Computed values

formula	space group	case	method	remark	result
HfZrO4	Cmmm	Rh on Hf's site	hybrid DFT (HSE06)	-	Rh–O nearest-neighbour bond length for charge -2 2.10 angstrom; distance of the Rh atom from the lattice site, charge -2 0.00 angstrom; Rh–O nearest-neighbour bond length for charge -3 2.21 angstrom; distance of the Rh atom from the lattice site, charge -3 0.00 angstrom; Rh–O nearest-neighbour bond length for charge -5 1.98 angstrom; distance of the Rh atom from the lattice site, charge -5 1.28 angstrom
tetragonal perovskite BaTiO<sub>3</sub>	-	Rh<sub>Ba</sub>	DFT (r2SCAN)	the perfect host is probably unstable at 0 K	Rh–O nearest-neighbour bond length for charge +3 1.92 angstrom; distance of the Rh atom from the lattice site, charge +3 1.04 angstrom; Rh–O nearest-neighbour bond length for charge +2 1.91 angstrom; distance of the Rh atom from the lattice site, charge +2 1.02 angstrom; Rh–O nearest-neighbour bond length for charge +1 1.92 angstrom; distance of the Rh atom from the lattice site, charge +1 1.01 angstrom